First-principles data

formula  space group  method  mean Bader charge (La) [e]  mean Bader charge (Si) [e]
La₄Si₇  C2/m, no. 12  DFT (r2SCAN)  1.41  -0.81